Compound  Case  Functional  Remark  Result
N on O's site near the interface of amorphous HfO2 on amorphous In3GaZn2O8  0.5 Å into the amorphous HfO2 from interface 1, at a site bonded to 2 Hf + 1 In + 1 Zn  TASK  one site in one model; shallow levels aren't counted; includes a wider rearrangement of the stack; a more oxidized form may be more stable  stable charge state at the a-In3GaZn2O8 VBM 5 e; stable charge q with the Fermi energy at the amorphous In3GaZn2O8 conduction-band edge -1 e
missing O atom with N added, near the boundary of amorphous Al2O3 on amorphous In3GaZn2O8  2.6 Å from interface 1 on the amorphous In3GaZn2O8 side  HSE06  one site in one model; shallow levels aren't counted; the defect moves or rebonds away from this site; includes a wider rearrangement of the stack; a more oxidized form may be more stable  stable charge state at the a-In3GaZn2O8 VBM 5 e